Cu1 Sc1 Se4 Zn2 (space group #121), (001) biaxial strain, ε = -2% by GGA-PBE → energy relative to the unstrained structure 3.806 meV/atom
rhombohedral BaTiO3, strained +4.5% in shear between [0001] and [11-20] by r²SCAN → energy relative to the unstrained structure 3.311 meV/atom, tangential stress 2.024 GPa
Ga8P3NAs4 (space group R3m), +0.75% biaxial strain in the (0001) plane by GFN1-xTB (tight binding) → energy relative to the unstrained structure 1.036 meV/atom, average in-plane stress (tensile positive) 0.971 GPa
Ge7 Si1 Sn4 (space group #156), strained +0.75% in shear between [0001] and [11-20] by PET-OMAD-S (machine-learned potential) → energy relative to the unstrained structure 0.112 meV/atom, tangential stress 0.179 GPa
Au1 I1 Te2 (space group #51), (010) biaxial strain, ε = -1.5% by r²SCAN → energy relative to the unstrained structure 2.864 meV/atom, average in-plane stress (tensile positive) -0.932 GPa
Mg1 Pb2 S2 Se1 (space group #164), +3% biaxial (0001) strain at constant perpendicular cell length by rev-vdW-DF2 → energy relative to the unstrained structure 16.62 meV/atom, average in-plane stress (tensile positive) 3.301 GPa
ordered Sn0.125Si0.375Ge0.5 (space group #25), -4.5% biaxial (001) strain at constant perpendicular cell length by r²SCAN (remark: doubtful) → energy relative to the unstrained structure 59.13 meV/atom
As2 Pt2 Sr1 (space group #129), (001) biaxial strain, ε = +3% by MACE-MPA-0 (machine-learned potential) → energy relative to the unstrained structure 10.21 meV/atom, average in-plane stress (tensile positive) 2.612 GPa
Bi1 Li3 (space group #194), uniaxial [0001] strain of -2.4% by PET-OMat-S (machine-learned potential) → energy relative to the unstrained structure 2.691 meV/atom, σ (uniaxial, tension positive) -1.764 GPa
Mo1 Nb2 Re1 S7 Se1, 2D slab, +1.5% in-plane biaxial strain by PET-MAD-S 1.6 (machine-learned potential) → energy relative to the unstrained structure 6.112 meV/atom, average in-plane stress (tensile positive) 2.056 N/m
ordered Hf0.5Zr0.5O2 (space group #115), (001) biaxial strain, ε = +1% by WC → energy relative to the unstrained structure 3.737 meV/atom, average in-plane stress (tensile positive) 5.679 GPa
Pb2Sn2TeSSe2 (space group P4/mmm), +0.75% biaxial strain in the (100) plane by r²SCAN → energy relative to the unstrained structure 0.857 meV/atom, average in-plane stress (tensile positive) 0.619 GPa
Cd2WMoO8 (space group P2), +2.4% uniaxial strain along [001], other dimensions held by GGA-PBE → energy relative to the unstrained structure 4.652 meV/atom, σ (uniaxial, tension positive) 4.668 GPa
ordered Hf0.75Zr0.25O2 (space group #115), uniaxial [100] strain of +1% by PET-OMat-S+D3(BJ) (machine-learned potential) → energy relative to the unstrained structure 0.811 meV/atom, σ (uniaxial, tension positive) 2.371 GPa
NbTiMoN3 (space group Amm2), +1.6% biaxial strain in the (001) plane by PET-OMat-S (machine-learned potential) → energy relative to the unstrained structure 11.13 meV/atom, average in-plane stress (tensile positive) 10.54 GPa
Ba1 O6 Sr1 Ti2 (space group #225), uniaxially strained by +1.6% along [001], zero transverse strain by GGA-PBE → energy relative to the unstrained structure 2.713 meV/atom, σ (uniaxial, tension positive) 4.337 GPa
Au1 Cu5 Sn6 (space group #12), (010) biaxial strain, ε = +3% by PET-OMat-S (machine-learned potential) → energy relative to the unstrained structure 9.622 meV/atom, average in-plane stress (tensile positive) 2.049 GPa
Cd3 Se2 Te4 Zn3 (space group #156), uniaxially strained by +3% along [1-100], zero transverse strain by SevenNet-0 (machine-learned potential) → energy relative to the unstrained structure 4.947 meV/atom, σ (uniaxial, tension positive) 1.655 GPa
Cu12Sn2SiGe (space group Fmm2), -2% biaxial strain in the (010) plane by MACE-MPA-0 (machine-learned potential) → energy relative to the unstrained structure 3.965 meV/atom, average in-plane stress (tensile positive) -2.210 GPa
Na2FBr (space group Pmmn), -1.6% biaxial strain in the (100) plane by CHGNet 0.3.0 (machine-learned potential) → energy relative to the unstrained structure 2.035 meV/atom, average in-plane stress (tensile positive) -0.934 GPa
Pb1 Se2 Ta1 (space group #187), uniaxial [11-20] strain of -3% by GGA-PBE (remark: doubtful) → energy relative to the unstrained structure 8.216 meV/atom
CoAg2Cu2 (space group R3m), +1.5% biaxial strain in the (0001) plane by MACE-MPA-0 (machine-learned potential) → energy relative to the unstrained structure 4.654 meV/atom, average in-plane stress (tensile positive) 3.296 GPa
t-ZrO2, uniaxially strained by +2.4% along [001], zero transverse strain by GGA-PBEsol → energy relative to the unstrained structure 5.246 meV/atom, σ (uniaxial, tension positive) 6.600 GPa
Br6 Cs2 Ge1 Hg1 (space group #123), -3% biaxial (001) strain at constant perpendicular cell length by SevenNet-l3i5 (machine-learned potential) → energy relative to the unstrained structure 12.50 meV/atom, average in-plane stress (tensile positive) -1.997 GPa